DFT results

HSE06 + Boltzmann transport with a constant mean free path predicts that BaNi2Ge2 (I4/mmm) (r2SCAN structure) (remark: the same calculation in r2SCAN missed its lab check; so anisotropic that a polycrystal's value can lie far from the mean) has an apparent carrier density from the size of the mean Hall coefficient at 295 K of 5.03 ×10²² cm⁻³ and a Hall mobility at 295 K per nm of mean free path of 0.896 cm²/(V s). r2SCAN+SOC + Boltzmann transport with a constant mean free path predicts that Nb4N5 (I4/m) (relaxed using the r2SCAN functional) (remark: the same calculation in r2SCAN missed its lab check; so anisotropic that a polycrystal's value can lie far from the mean) has an apparent carrier density from the size of the mean Hall coefficient at 295 K of 1.15 ×10²² cm⁻³. r2SCAN + Boltzmann transport with a constant mean free path predicts that La6Ge3I5 (C2/m) (r²SCAN geometry, b < c < a setting) (remark: this method missed its lab check; without dispersion, so weakly bound layers or chains may lie too far apart; so anisotropic that a polycrystal's value can lie far from the mean) has an apparent carrier density from the size of the mean Hall coefficient at 295 K of 0.257 ×10²² cm⁻³ and a Hall mobility at 295 K per nm of mean free path of 3.35 cm²/(V s). PBEsol + Boltzmann transport with a constant mean free path predicts that TaMoN (P4/nmm) (relaxed using the r2SCAN functional) (remark: the same calculation in r2SCAN missed its lab check; the lattice has imaginary phonons at 295 K in one or more functionals; so anisotropic that a polycrystal's value can lie far from the mean) has an apparent carrier density from the size of the mean Hall coefficient at 295 K of 2.22 ×10²² cm⁻³ and a Hall mobility at 295 K per nm of mean free path of 2.15 cm²/(V s). PBEsol + Boltzmann transport with a constant mean free path predicts that ZrCuSi (Pnma) (r2SCAN-optimized geometry with lattice parameters b < a < c) (remark: the same calculation in r2SCAN missed its lab check) has an apparent carrier density from the size of the mean Hall coefficient at 295 K of 2.10 ×10²² cm⁻³ and a Hall mobility at 295 K per nm of mean free path of 1.54 cm²/(V s). PBEsol + Boltzmann transport with a constant mean free path gives CaPtSb (Pnma) (r2SCAN-optimized geometry with lattice parameters b < a < c) (remark: the same calculation in r2SCAN missed its lab check; so anisotropic that a polycrystal's value can lie far from the mean) an apparent carrier density from the size of the mean Hall coefficient at 295 K of 2.97 ×10²² cm⁻³ and a Hall mobility at 295 K per nm of mean free path of 1.09 cm²/(V s). r2SCAN + Boltzmann transport with a constant mean free path gives Pd2Ga (Pnma) (r2SCAN-optimized geometry with lattice parameters b < a < c) (remark: this method missed its lab check; the bands' parts of the mean Hall coefficient nearly cancel, so unequal scattering could change even its sign) an apparent carrier density from the size of the mean Hall coefficient at 295 K of 8.82 ×10²² cm⁻³ and a Hall mobility at 295 K per nm of mean free path of 0.547 cm²/(V s). HSE06 + Boltzmann transport with a constant mean free path predicts that TiRhSi (Pnma) (r2SCAN-optimized geometry with lattice parameters b < a < c) (remark: the same calculation in r2SCAN missed its lab check) has an apparent carrier density from the size of the mean Hall coefficient at 295 K of 11.8 ×10²² cm⁻³ and a Hall mobility at 295 K per nm of mean free path of 0.341 cm²/(V s).